Calculated properties

According to r2SCAN, an O atom (bonded to 2 In, 1 Ga and 1 Zn; 3.46 Å from the defect) at an O vacancy holding one H (charge +1; as H on metal; the missing O was bonded to 2 In, 1 Ga and 1 Zn; nearest metals Ga at 2.0 Å, In at 2.3 Å, Zn at 2.3 Å, In at 2.4 Å and Zn at 3.3 Å) in am-InGaZnO4 (remark: such values missed their lab check; a learned potential made the glass) has a ¹⁷O quadrupole coupling constant (C_Q) of 1.85 MHz and an EFG tensor asymmetry of 0.56.